Simulation summary

Compound	Symmetry	System	Functional	Remark	CBM depth below vacuum [eV]
KAuS₃	C2/c	(001) surface plane, 13.8 Å thick film	DFT (r2SCAN)	-	3.01
RbHgF₂Br	P2₁/m	(110) surface plane, 7.8 Å thick film	DFT-PBEsol	-	4.14
Sn2Mo2S5Se3	Cm	sheet, 1 layer	r²SCAN+D3(BJ)-ATM	doubtful	5.16
PbTe2	Pnnm	(001) surface, 9.5 Å film	DFT-PBEsol	-	3.97
SrO₃	Aea2	(100) surface plane, 17.6 Å thick film	DFT (LDA)	-	2.09
Cu2SnCl6	R-3	sheet, 2 layers	rVV10	-	5.85
MgCd₂STe₂	P3m1	(11-20) surface plane, 6.6 Å thick film	HSEsol	-	3.58
CaMgGe	P4/nmm	(001) surface plane, 14.6 Å thick film	DFT-PBEsol	-	2.09
Sr2AlGeP	P21/m	(010) surface, 12.7 Å film	DFT (LDA)	-	2.86
AgF₂H	R-3m	(11-20) surface plane, 7.4 Å thick film	DFT (r2SCAN)	-	3.93
InGaSe3	Cc	(010) surface, 11.9 Å film	DFT (r2SCAN)	-	4.45
Hf₃TiS₃Se₅	Pm	sheet, 2L	r²SCAN+rVV10	-	5.46
Mg₂Cd₂STe₃	Cm	(010) surface plane, 8.9 Å thick film	TASK	-	2.61
LiCrSe₂	R-3m	(11-20) surface plane, 11.0 Å thick film	DFT (r2SCAN)	-	4.82
Mn₂Sn₃O₈	C2/m	(100) surface plane, 10.0 Å thick film	WC	-	4.06
MgV₂O₂F₈	C2/m	sheet, 2L	DFT (LDA)	-	6.59
SrHN	Pnma	(010) surface, 3.9 Å film	hybrid DFT (HSE06)	-	1.40
MgPbSnSe₃	P3m1	(11-20) surface plane, 4.1 Å thick film	hybrid DFT (HSE06)	-	2.93
CdGa₂SnO₆	C2/c	(001) surface plane, 8.3 Å thick film	DFT (LDA)	-	5.79
In₂PBi	I-42d	(110) surface plane, 4.5 Å thick film	hybrid DFT (HSE06)	-	3.28
RbK5P2	P3m1	(11-20) surface, 8.5 Å film	DFT (r2SCAN)	-	1.99
RbAgO₂	Cmcm	(100) surface plane, 9.3 Å thick film	HISS	-	2.29
Li2HgSiSe4	I-42m	(100) surface, 14.3 Å film	hybrid DFT (HSE06)	-	3.92
Ge₂PtS₂Te₂	-	neutral Ge vacancy (V_{Ge}) in a sheet, 35-atom supercell	DFT (r2SCAN)	doubtful	4.82